According to DFT (r2SCAN), an In atom (bonded to 6 O at 2.11 to 2.32 Å) in amorphous In-Ga-Zn oxide (In:Ga:Zn = 1:2:1) (defect-free, quenched sample 6) (remark: such values missed their lab check, which had only other elements; a learned potential made the glass) has a quadrupole coupling C_Q of ¹¹⁵In of -212 MHz and a field-gradient asymmetry η of 0.86.

According to r2SCAN+rVV10, the band of the symmetric Si-H stretch of SiH2 bonded to two Si (one mode per cell) at the reacting site after the step Si2H6(g) → Si2H5* + H* (at an adatom and the nearest rest atom (bare Si and bare Si)) on clean Si(111)-2×2 with adatoms (in-plane cell area of 1.5 nm²) (remark: not checked against measurements; the product may have lower forms) has an infrared intensity (per cell, field normal to the surface) of 2.7 km/mol.

At the r2SCAN on HSE06 geometries level, Mn$_\text{i}$ in zinc blende SiGe [F$\bar{4}$3m, no. 216] (an ordered alloy, charge +1, spin 2, about C3v symmetry, nucleus: Si with 4 Ge at 2.39 to 2.40 Å, 4.61 Å from the atom with the most spin, mean of 6 alike) (remark: the isotropic part lacks core polarization) shows an isotropic ²⁹Si hyperfine coupling a of -3.05 MHz and an axial ²⁹Si hyperfine coupling b (A∥ = a + 2b) of -0.30 MHz.

According to ωB97X-D3(BJ), the gas-phase abstraction Ir(cod)Cp + OH → Ir(cyclo[CH2CH2CHCHCH2CHCHCH])Cp + H2O (cod: 1,5-cyclooctadiene) has a C-H distance (reacting bond in the first reactant) of 1.10 Å, a C-H Mayer bond order (reacting bond in the first reactant) of 0.93, a Hirshfeld charge on the Ir in the first reactant of 0.19 e and a Hirshfeld charge on the C at the reaction site in the first reactant of -0.08 e.

At the G0W0 from r2SCAN + r2SCAN+rVV10 relaxation energies level, I on Se's site in cristobalite-like GeSe2 [I-42d] (remark: not converged with the cell's size; not checked against measurements) shows a transition level above valence band (+1/-1) of 1.61 eV.

At the HSE06 (partly with r2SCAN force constants) + T-matrix and Boltzmann transport level, Ti$_\text{Al}$ in wurtzite aluminum nitride [P6$_{3}$mc, no. 186] (neutral defect, S = 1/2, directionally averaged) (remark: the same calculation in r2SCAN missed its lab check; leaves out scattering by the defect's spin or reorientation) shows a threshold defect concentration (lowering the lattice thermal conductivity at 300 K by 10%) of 4.6e+18 cm⁻³ and a threshold defect concentration (lowering the lattice thermal conductivity at 300 K by 50%) of 8.7e+19 cm⁻³.

According to RPBE//rev-vdW-DF2, Si$_{2}$Cl$_{6}$* on acac-precovered CoSi(100) (mixed Co–Si termination, 2.6 acac ligands/nm²) (1.56 nm² cell, acac: acetylacetonate) (remark: the same calculation in rev-vdW-DF2 missed its lab check on clean surfaces; an adsorbed state may be short-lived; the clean surface's cell may differ in width; it binds differently on the clean surface) has a change in adsorption energy from the clean surface (positive if weaker) of 0.11 eV.

At the PBEsol on rescaled r2SCAN geometries level, a free-standing 0.47 nm diameter [100] nanowire of Os2Al3 [I4/mmm] (4 atoms per repeat, as Al2Os2, 300 K, current along the wire) (remark: not checked against measurements; the relaxation wasn't fully converged) shows a ballistic conductance (Fermi level shifted by -0.2 eV) of 3.12 G₀, a ballistic conductance (Fermi level shifted by -0.1 eV) of 3.23 G₀, a ballistic conductance (Fermi level shifted by +0.1 eV) of 3.31 G₀ and a ballistic conductance (Fermi level shifted by +0.2 eV) of 3.64 G₀.

According to DFT (r2SCAN), vacancy-mediated migration of silver in niobium nitride [P$\bar{6}$m2, no. 187] (at a N lattice site with a paired N vacancy, rich limits bounded by the pure elements or by spontaneously forming vacancies, no competing compounds included) (remark: this method missed its lab check; an upper bound; diffusion in real samples may be far faster) has an activation energy of diffusion with equilibrium vacancies (Nb-rich) of 4.34 eV and an activation energy of diffusion with equilibrium vacancies (N-rich) of 7.00 eV.

At the DFT (PBEsol) level, the band of the O-H stretch of OH bonded to two Hf (one mode per cell) at the reacting site before the step O-MoF5* + H2O → O-MoF4(OH)* + HF (earlier: MoF6 binds at O-H and loses F as HF) on OH-covered monoclinic HfO$_{2}$($\bar{1}$11) (2.3 terminal OH nm⁻², 2.3 bridging OH nm⁻²) (in-plane cell area of 1.3 nm²) (remark: such values missed their lab check in r2SCAN+rVV10; other bonds also changed, which the equation doesn't show) shows a harmonic wavenumber of 3728 cm-1.

At the r2SCAN ΔSCF on r2SCAN+rVV10 geometries level, a C atom (bonded to H, O and 2 C; one of 4 alike) of intact adsorbed Ti(OiPr)4 on clean Ir(111) (θ = 0.63 nm⁻²) (remark: its lab check passed, but had no case like this) shows a core-level C 1s binding energy (from the Fermi level, calibrated to one measured line) of 285.84 eV.

At the r2SCAN+rVV10 level, the band of the antisymmetric deformation of CH3 bonded to Si (mixed with the antisymmetric deformation of CH3 bonded to N; 6 modes per cell) at the reacting site after the step SiMe3(NMe2) → SiMe3* + NMe2* on clean Ag(111) (in-plane cell area of 1.2 nm²) (remark: such values missed their lab check in r2SCAN+rVV10; the product may have lower forms) shows a harmonic wavenumber (intensity-weighted mean) of 1435 cm-1 and a harmonic wavenumber with D in place of H of 1036 cm-1.

At the DFT (r2SCAN) level, a Ga atom (bonded to 5 O; 3.17 Å from the defect) at an O vacancy holding two H (charge 0; as two H on metals; the missing O was bonded to 1 In and 2 Ga; nearest metals Ga at 1.6 Å, Ga at 2.1 Å, In at 2.4 Å, Ga at 3.2 Å and Ga at 3.6 Å) in amorphous InGaO_x (In/Ga = 1/5) (remark: such values missed their lab check; a learned potential made the glass) shows a quadrupole coupling C_Q of ⁷¹Ga of -12.4 MHz and a field-gradient asymmetry η of 0.50.

At the RPBE//rev-vdW-DF2 level, surface reaction Mo(CO)₆* → Mo(CO)₅* + CO* over Si-terminated tetragonal MoSi₂(112) pre-covered by 4.8 adsorbed CH₃ per square nanometre (1.65 nm² surface supercell) (remark: the surface itself rearranges; the layer rearranges into a higher form than its reference, and a lower one may exist) shows an energy of the transition state relative to the gas-phase reactant of 5.01 eV.

At the HISS level, a silicon vacancy close to the Si(001)/HfO$_{2}$ interface (interface 1, upper Si (001) face/HfO$_{2}$, 1.7 Å on the Si side, 4 Si coordination at the site, E$_{F}$ = E$_{V}$ of Si, vs. Si) (remark: one site in one model; the defect moves or rebonds away from this site; includes a wider rearrangement of the stack; not converged with the cell's size; not checked against measurements) shows a formation energy (charge 0) of 2.69 eV.

At the r2SCAN + transition-state theory level, H at an interstitial site in amorphous In-Ga-Mg oxide (In:Ga:Mg = 1:1:1 at. ratio) (N = 154 atoms, sample 5) (remark: a learned potential made the glass; the activation energy is too high, to judge by measurements on In-Ga-Zn oxides) shows a log10 of the defect's diffusivity in cm²/s (at 100 °C, Fermi level at the conduction band minimum, with trapping at charge -1) of -24.4, a log10 of the defect's diffusivity in cm²/s (at 200 °C, Fermi level at the conduction band minimum, with trapping at charge -1) of -19.2, a log10 of the defect's diffusivity in cm²/s (at 300 °C, Fermi level at the conduction band minimum, with trapping at charge -1) of -15.8 and a log10 of the defect's diffusivity in cm²/s (at 400 °C, Fermi level at the conduction band minimum, with trapping at charge -1) of -13.5.

At the DFT (r2SCAN) level, an O atom (bonded to 1 In, 1 Ga and 1 Zn; 3.23 Å from the defect) at interstitial H (charge -1; as H on metal; nearest metals Ga at 1.7 Å, In at 2.2 Å, Ga at 2.8 Å, Zn at 2.9 Å and In at 3.0 Å) in amorphous In-Ga-Zn oxide (In:Ga:Zn = 2:3:1) (remark: not checked against measurements; a learned potential made the glass; usually not the lowest form at this charge; includes a lasting rearrangement of the glass; without the cell's charged background, about 0.2 eV higher per unit of positive charge; with the core hole its sign may differ) shows an initial-state O 1s binding-energy shift (relative to its element's mean in the defect-free film) of -0.14 eV and an initial-state O 1s binding-energy shift (relative to the same atom without the defect) of 0.05 eV.

At the ωB97X-D3(BJ) level, the post-reactive complex for VCl$_{4}$ + AlI$_{3}$ → VCl$_{3}$I + AlClI$_{2}$ (ligand exchange, gas phase) (spin multiplicity 2) shows a Al-Cl distance (bond that the reaction forms) of 2.19 Å and a Al-Cl Mayer bond order (bond that the reaction forms) of 0.81.

At the RPBE + harmonic transition-state theory on rescaled r2SCAN geometries and vibrations level, hydrogen hopping between interstitial positions in hafnium diboride [P6/mmm, no. 191] (over-barrier hopping only, fastest axis, (001) in-plane, in H$_{2}$ at 1 bar, treated as a dilute solid solution with no compound precipitating) (remark: not checked against measurements) shows a log10 of the permeability in atoms/(m s) (100 °C) of -13.8, a log10 of the permeability in atoms/(m s) (400 °C) of 0.6 and a log10 of the permeability in atoms/(m s) (800 °C) of 7.3.

According to HSE06 on r2SCAN geometries, an O atom (bonded to 1 In, 1 Ga and 2 Zn; to 2 In, 1 Ga and 2 Zn without the defect; 3.48 Å from the defect) at interstitial H (charge -1; as H on metal; nearest metals Zn at 1.9 Å, In at 1.9 Å, Zn at 2.1 Å, Zn at 2.2 Å and In at 3.4 Å) in In-Ga-Zn oxide (amorphous, 2:1:3 metal atomic ratio) (remark: such values missed their lab check; a learned potential made the glass; usually not the lowest form at this charge; includes a lasting rearrangement of the glass; the sign means little, as η is near 1) has a quadrupole coupling C_Q of ¹⁷O of -1.69 MHz.

At the HSE06 on r2SCAN geometries level, an O atom (bonded to 4 Zn at 1.94 to 2.01 Å) in amorphous InZnO_x (In/Zn = 1/2) (quenched, defect-free, sample ID 5) (remark: such values missed their lab check; a learned potential made the glass) shows a quadrupole coupling C_Q of ¹⁷O of 2.13 MHz.

According to rev-vdW-DF2, Al-doped Ir(111)/bilayer graphene coincidence interface (area per solute 0.83 nm², commensurate at 13:16 surface cells, twist angle of 13.9°, in-plane strains of -0.5% and -0.5% in the graphene) (remark: not checked against measurements; an idealized interface, with no sites tried inside the graphene) has a segregation energy from a substitutional site in bulk Ir (negative if bound) (most stable site) of -0.46 eV.

At the PBEsol on r2SCAN+rVV10 geometries level, a parallel-plate capacitor of wurtzite-type Al$_{0.67}$Sc$_{0.33}$N(0001) with both Mo(110) plates grounded (8 cation planes thick, ordered alloy with zigzag chains of the rarer cation, bcc Mo strained to fit the film, abrupt single-domain model, with 1/3 N added for each outermost cation at its top interface, polarized away from the top interface) (remark: the same calculation in HSE06 missed its lab check; an electrode reconstructed) shows an electron barrier (interface that the polarization points away from) of 0.93 eV, an electron barrier (interface that the polarization points toward) of 1.16 eV, a hole barrier (interface that the polarization points away from) of 1.91 eV and a hole barrier (interface that the polarization points toward) of 1.68 eV.

At the r2SCAN+rVV10 level, the reaction O-H* + Zr(NMe2)4 → O-Zr(NMe2)3* + HNMe2 (first ligand exchange) on hydroxylated hexagonal La$_{2}$O$_{3}$(0001) at a coverage of 10.0 OH per nm² (A = 1.20 nm² per surface cell) (remark: not checked against measurements) shows an adsorption energy before reaction (negative if bound) of -2.08 eV, a reaction energy (from the separated reactants to the separated products) of -2.31 eV, a reaction energy (from the separated reactants to the separated products, at the best site found) of -2.39 eV and a reaction energy (from the separated reactants to the adsorbed products, before desorption) of -2.18 eV.